PdAgZn2(110) surface in Fm-3m, No. 225, 4.3 Å film; HISS; WF: 4.17 eV
Zr6C3O2(110) surface in C2/m, No. 12, 14.1 Å film; BEEF-vdW; WF: 3.49 eV
SrMgAuAg(11-20) surface in R3m, No. 160, 7.0 Å film; DFT-PBEsol; WF: 3.49 eV
Sc5RhGa4(110) surface in P4/mmm, No. 123, 9.3 Å film; DFT-PBEsol; WF: 3.80 eV
HfPdCu, (110) surface slab, about 7 Å thick; DFT-HSE06; WF: 4.24 eV
CaMgLa2(110) surface in P4/mmm, No. 123, 8.5 Å film; WC; WF: 2.10 eV
aluminum selenide (Al2Se3) in P3m1, No. 156, atomically thin sheet, 3 layers; rVV10 (remark: doubtful); WF: 6.48 eV
scandium monochloride (ScCl) in R-3m, No. 166, atomically thin sheet, 2 layers; rVV10; WF: 4.71 eV
LaRh2P2(100) surface in I4/mmm, No. 139, 4.1 Å film; DFT-PBEsol; WF: 4.12 eV
TiWN2(11-20) surface in P3m1, No. 156, 4.6 Å film; r2SCAN+D3(BJ); WF: 3.52 eV
Y5InSe4(100) surface in I4/m, No. 87, 9.2 Å film; DFT-PBEsol; WF: 3.12 eV
ThPt2(001) surface in I4/mmm, No. 139, 14.3 Å film; DFT-PBEsol; WF: 3.65 eV
WSi2O6(001) surface in C2/c, No. 15, 4.8 Å film; BLYP; WF: 5.04 eV
MoSi2-type OsAl2(100) surface, 9.5 Å film; DFT-r2SCAN (remark: doubtful); WF: 4.27 eV
RuFeIr4(110) surface in Pmmm, No. 47, 6.5 Å film; DFT-r2SCAN; WF: 5.23 eV
TaNb2W8 in C2/m, (001) surface, 20.6 Å film; DFT-r2SCAN; WF: 3.81 eV
ZrCrAlC(11-20) surface in P-6m2, No. 187, 6.1 Å film; DFT-PBEsol; WF: 3.26 eV
Ta8V(100) surface in I4/mmm, No. 139, 9.7 Å film; optB88-vdW; WF: 4.05 eV
HfTe in P4/nmm, sheet, 2 layers; r2SCAN+D3(BJ); WF: 3.41 eV
platinum digermanide (PtGe2) in Pnnm, No. 58, (110) facet, 12.7 Å film; DFT-HSE06; WF: 4.38 eV
ScGeTe(100) surface in P4/nmm, No. 129, 13.4 Å film; r2SCAN+SOC; WF: 4.53 eV
TiCoAgAl in P4mm, (110) surface, 8.0 Å film; DFT-r2SCAN; WF: 4.18 eV
NbVMn2, (110) surface slab, about 10 Å thick; DFT-r2SCAN; WF: 4.65 eV
Hf2RuRh in Fm-3m, (110) surface, 9.1 Å film; DFT-PBEsol; WF: 4.33 eV